Within r2SCAN + T-matrix and Boltzmann transport, Be on Ga's site in ZnInGaO4 (R3m) (ordered model, charge +1, no free-carrier scattering, 1e20 defects/cm³) (remark: this method missed its lab check on dopants that give free carriers; the defect's scattering is probably a little low; the real, disordered material conducts heat much less well) is found to have an avg. phonon-defect relaxation rate 1/τ_def (f = 0.5 THz) of 0.029 ns⁻¹, an avg. phonon-defect relaxation rate 1/τ_def (f = 1 THz) of 0.46 ns⁻¹, an avg. phonon-defect relaxation rate 1/τ_def (f = 1.5 THz) of 3.3 ns⁻¹, an avg. phonon-defect relaxation rate 1/τ_def (f = 2 THz) of 54 ns⁻¹, an avg. phonon-defect relaxation rate 1/τ_def (f = 3 THz) of 87 ns⁻¹ and an avg. phonon-defect relaxation rate 1/τ_def (f = 4 THz) of 75 ns⁻¹.